Computed values

When La3Ni2Ge2 (Immm, no. 71) is calculated with r2SCAN+rVV10, the volume is 23.4 Å³/atom.
When Zr3InN (Pm-3m, no. 221) is calculated with HSE06, the calculated band gap is 0.00 eV.
We ran vdW-DF2 on HfZr3N4 (C2/m, no. 12) (-0.75% uniaxial deformation along [100]) and found that its density of states within about 0.2 eV of the Fermi level is 0.355 states/eV per atom, its energy relative to the unstrained cell is 0.675 meV/atom and its uniaxial stress, positive in tension is -2.121 GPa.
When TaV2 (Cmmm, no. 65) (+0.8% uniaxial deformation along [100]) is calculated with r2SCAN, the longest distance from Ta to its first shell of neighbours is 3.122 Å and the mean transverse strain is -0.318 %.
When C2N2Te2 (P212121, no. 19) is calculated with HSE06+D3, the lattice constant a is 5.298 Å, the lattice constant b is 6.702 Å, the lattice constant c is 16.91 Å, the density is 3.400 g/cm³, the mean distance to the nearest neighbour is 1.459 Å and the shortest distance from C to its first shell of neighbours is 1.159 Å.
When BaIrGeO6 (P312, no. 149) (ε_biax = +2% in the (0001) plane) is calculated with r2SCAN, the spin polarisation near the Fermi level is 76.54 %, the largest spin moment on one atom is 1.521 μB and the mean in-plane stress, positive in tension is 5.023 GPa.
When C3H3IN2O3 (P21/m) (at 3 GPa) is calculated with rVV10, the lowest optical phonon at the zone centre (negative if imaginary) is 51.25 cm⁻¹.
When Fe5Co3NiPd (Cm) (-0.75% uniaxial strain along [010]) is calculated with PBEsol, the longest distance from Pd to its first shell of neighbours is 2.840 Å and the mean transverse strain is 0.297 %.